rev-vdW-DF2 gives a 6-atom Fe cluster on bare wurtzite ZnO(10-10) (lowest form found, unreacted with the surface) (remark: the same calculation in r2SCAN+rVV10 missed its lab check; a larger cell may hold a lower, longer shape; rests on an intact structure that is metastable against reacting with the surface; the flat form isn't level) an average adatom–adatom binding energy per atom of the cluster, isolated-adatom reference (positive = attractive) of 1.08 eV, a detachment energy of one atom to an isolated adatom of 1.21 eV, a formation energy per atom with respect to bulk metal of 1.53 eV, an E$_{b}$/n relative to isolated gas-phase atoms (positive = bound) of 3.50 eV, a ΔE of fission into supported clusters of size 4 and 2 of 1.95 eV and a ΔE of fission into supported clusters of size 3 and 3 of 1.58 eV.